First-principles data

crystal & space group & system & method & remark & result \\
\hline
barium zirconium oxide BaZrO$_{3}$ & I4/mcm & substitutional Bi impurity at the Zr site, on 1 of 8 sublattice sites & HSE06 & - & substitution energy 9.13 eV \\
barium yttrium oxide BaY$_{2}$O$_{4}$ & Cmcm & substitutional Sc impurity at the Ba site, on 1 of 4 sublattice sites & r2SCAN+SOC & - & substitution energy 1.14 eV \\
CdHg$_{4}$STe$_{6}$Zn$_{2}$ & Cm & - & HSEsol & doubtful: it includes the strain energy of another functional's geometry & energy of mixing from Cd3Hg4STe6 and Zn3Hg4STe6 in the Cm structure 5.353 meV/atom \\
NbWS3Se & P1 & - & r2SCAN+D3(BJ) & - & density of states within about 0.4 eV of the Fermi level 0.410 states/eV per atom \\
Au6Ag & P4/mmm & Zn substituting for Ag, 1 in 4 & LDA & - & density of states within about 0.4 eV of the Fermi level 0.263 states/eV per atom \\
calcium platinum palladium boride Ca$_{3}$Pt$_{6}$PdB$_{2}$ & C2/m & neutral vacant B site, 36-atom cell, chemical potentials of the pure elements & HSE06 & doubtful: it includes the strain energy of another functional's geometry & formation energy 1.42 eV \\
NpAl$_{4}$ intermetallic & Imma & (100) facet, t$_{film}$ = 8.8 Å & PBEsol+D3(BJ) & not the ground state; doubtful & density of states within about 0.2 eV of the Fermi level 1.875 states/eV per atom; spin polarisation near the Fermi level 67.79 % \\
CaCu2Al & - & (11-20) film, about 10 Å thick, with Sn for the outermost Al & r²SCAN & - & density of states within about 0.2 eV of the Fermi level 0.386 states/eV per atom \\
calcium aluminum silicide CaAlSi & I4$_{1}$md & (100) facet, t$_{film}$ = 8.4 Å & PBEsol & - & density of states within about 0.2 eV of the Fermi level 0.512 states/eV per atom \\
Ag2AuVS4 & I-42m & (100) surface, 13.8 Å film & MACE-MPA-0 (machine-learned potential) & - & surface energy 0.12 J/m² \\
AlSe & Cm & - & rev-vdW-DF2 & - & shear modulus (Hill average) 18.23 GPa; Young's modulus (Hill average) 45.47 GPa; Poisson's ratio (Hill average) 0.247 \\
Co$_{2}$Ni$_{3}$ intermetallic & C2/m & - & HSE06 & doubtful: the cell isn't fully relaxed & volume 11.6 Å³ per atom \\
Al$_{3}$As$_{3}$Ga$_{4}$P$_{4}$ & Imm2 & - & r²SCAN & - & lattice constant a 3.930 Å; lattice constant b 3.930 Å; lattice constant c 38.81 Å \\
strontium tin oxide SrSnO$_{2}$ & Pmmn & - & PBEsol & doubtful & electron effective mass 0.71 electron masses \\
Mg$_{2}$Rh$_{3}$In intermetallic & P4/mmm & (110) facet, t$_{film}$ = 6.6 Å & r²SCAN & - & surface energy 1.67 J/m² \\
LaScNi4 & F-43m & neutral La vacancy, 24-atom cell & r2SCAN+rVV10 & - & density of states within about 0.4 eV of the Fermi level 0.780 states/eV per atom \\
yttrium ruthenium phosphide YRu$_{4}$P$_{2}$ & P4$_{2}$/mnm & (001) facet, t$_{film}$ = 9.4 Å & r²SCAN & - & density of states within about 0.2 eV of the Fermi level 0.978 states/eV per atom \\
Sr2MnO3F & P4/nmm & - & r²SCAN & not the ground state & lattice constant a 3.795 Å; lattice constant c 13.43 Å; density 5.105 g/cm³; mean distance to the nearest neighbour 2.175 Å; shortest distance between two atoms 1.922 Å \\
Pt$_{5}$S$_{3}$Se$_{6}$Te & P3m1 & neutral S self-interstitial, 45-atom cell, chemical potentials of the pure elements & PET-OMAD-S (machine-learned potential) & doubtful: it includes the strain energy of another functional's geometry & formation energy 0.42 eV \\
BaLaAuTe3 & Cmcm & Mn substituting for Au, 1 in 6 & HSE06 & doubtful: the moment doesn't fit the electron count, so bands are partly filled on this k-mesh & theoretical widest gap near the Fermi level 1.293 eV; theoretical gap between filled and empty levels 0.000 eV; net spin moment of the cell 5 μB; largest spin moment on one atom 4.517 μB \\
PtAg intermetallic & - & thin film exposing the (110) face, ≈8-Å-thick layer, film plane {100} in the underlying cubic frame, outermost Ag exchanged for Cd & r²SCAN & doubtful & density of states within about 0.2 eV of the Fermi level 0.584 states/eV per atom \\
Co & - & thin film exposing the (0001) face, thickness ~10 Å, Fe replacing the outermost Co atoms & LDA & - & work function 5.16 eV \\
UNi4Zn & F-43m & In substituting for Zn, 1 in 4 & r2SCAN+SOC & - & density of states within about 0.4 eV of the Fermi level 1.248 states/eV per atom \\
CoNiGe & Pmc21 & (110) surface, 10.0 Å film & LDA & - & work function 4.83 eV \\